Computed values

the reaction C6H6* → CHCHCHCHCHCH* on Rh(100) / harmonic transition-state theory on RPBE//rev-vdW-DF2 / decadic logarithm of the forward rate coefficient in s⁻¹ at 200 °C: -4.1 / decadic logarithm of the forward rate coefficient in s⁻¹ at 300 °C: -1.1 / decadic logarithm of the forward rate coefficient in s⁻¹ at 400 °C: 0.9 / decadic logarithm of the backward rate coefficient in s⁻¹ at 300 °C: 5.9 / log10 of the reactive sticking probability at 300 °C: -7.5